DFT results

- BaLaCuTeSe2 [Cmcm]: r²SCAN+rVV10 distance between the nearest copper and selenium atoms 2.47 Å, distance between the nearest copper and tellurium atoms 2.67 Å, distance between the nearest lanthanum and selenium atoms 3.01 Å, distance between the nearest barium and selenium atoms 3.29 Å
- SrPdO3 [C222_1, orthorhombic]: DFT-r2SCAN mean atoms-in-molecules (AIM) charge on Sr 1.65 e, mean atoms-in-molecules (AIM) charge on Pd 1.43 e, mean atoms-in-molecules (AIM) charge on O -1.03 e
- Ti4Ni5Cu [P4/mmm, tetragonal]: DFT-r2SCAN C_abs/V of a small sphere in water (400–700 nm) 11 μm²/μm³, C_abs/V of a small sphere in water (700–1350 nm) 7.1 μm²/μm³
- Na2ThGeSe4 [P2/m, monoclinic]: r²SCAN+rVV10 effective mass of holes at 6° to the a-axis 0.27 m_0, m*h,b 1.2 m_0, hole effective mass at 6° from the c* axis 1.4 m_0